First-principles data

the study of adsorption in HSE06+D4 (starting from r2SCAN's structures) predicts that the (001) surface of YPaO4 (space group C2/m) has a ΔE_ads(H2O) at the HSE06-D4 level of -0.71 eV.